DFT results

Calculations on RaFeO3 (space group R3m, #160) with r2SCAN+U shifted to the HSE06 gap yield a n⊥c (λ = 589 nm) of 2.98 and an index of refraction along c at a wavelength of 589 nm of 3.00. With r2SCAN+rVV10 shifted to the HSE06 gap, we obtain for Rb3La2CeTe6 (space group C2/m, #12) a refractive index along c* at a wavelength of 589 nm of 2.24, an a-axis refractive index at 589 nm of 2.39 and a real part of the refractive index for E ∥ b at 589 nm of 2.39.